Simulation summary

rhombohedral LaAlO3 [R-3c], vacancy of La, net spin 4 μB at charge +1 and 3 μB at charge 0; HSE (remark: the spin is unsure; such values missed their lab check); effective phonon energy (charge +1, along the +1/0 configuration coordinate) 23 meV; relaxation energy (charge 0, from the geometry of charge +1) 0.99 eV; Huang Rhys factor (charge 0, from the geometry of charge +1) 28; effective phonon energy (charge 0, along the +1/0 configuration coordinate) 28 meV; emission width at 0 K (electron capture at charge +1) 0.44 eV